According to ωB97M-V//r2SCAN+rVV10, the reaction Zr(CF3COO)2* + 2 F* → Zr vacancy + ZrF2(CF3COO)2(g) at a top Zr atom (originally bonded to 6 F; already out on the surface, 6.4 Å from its lattice site) on m-ZrO2(-111) fluorinated to 18.0 F per nm² (on a reconstructed surface, cell area 1.33 nm²) (remark: not checked against measurements; the surface has many rebuilt forms, and lower ones may exist; the surface is metastable, as it has a lower form) has an etch product desorption energy of 3.80 eV.